Calculated properties

According to HSE06 on r²SCAN+rVV10 geometries, monoclinic (P21/c) Hf$_{0.5}$Zr$_{0.5}$O$_2$ with Al on 6.25% and Sc on 6.25% of cation sites and compensating vacancies on 3.12% of O sites (σ = 0, single SQS configuration, Hf$_{14}$Zr$_{14}$Al$_2$Sc$_2$O$_{62}$) (remark: not checked against measurements; a more distorted form of the stress-free polar phase is lower) has a total energy difference with respect to the polar Pca2_1 polymorph of -63.9 meV per formula unit.
At the r2SCAN level, Yb-doped tetragonal (P42/nmc) Hf$_{0.5}$Zr$_{0.5}$O$_2$ with Yb on 6.25% of cation sites and compensating vacancies on 1.56% of O sites (σ = 0, single SQS configuration, Hf$_{15}$Zr$_{15}$Yb$_2$O$_{63}$) (remark: the same calculation in r2SCAN+rVV10 missed its lab check) shows a total energy difference with respect to the polar Pca2_1 polymorph of 27.1 meV per formula unit.
According to r2SCAN, O-deficient, Mn-doped monoclinic ZrO$_2$ (P21/c), 9.38% of cation sites holding Mn and 4.69% of O sites empty for charge neutrality (σ = 0, single SQS configuration, Zr$_{29}$Mn$_3$O$_{61}$) (remark: not checked against measurements; a more distorted form of the stress-free polar phase is lower) has a total energy difference with respect to the polar Pca2_1 polymorph of -38.9 meV per formula unit.
At the r²SCAN+rVV10 level, O-deficient, Lu-doped monoclinic HfO$_2$ (P21/c), 18.8% of cation sites holding Lu and 4.69% of O sites empty for charge neutrality (σ = 0, single SQS configuration, Hf$_{26}$Lu$_6$O$_{61}$) (remark: not checked against measurements; the polar phase is strongly distorted; a more distorted form of the stress-free polar phase is lower) shows a total energy difference with respect to the polar Pca2_1 polymorph of -13.2 meV per formula unit.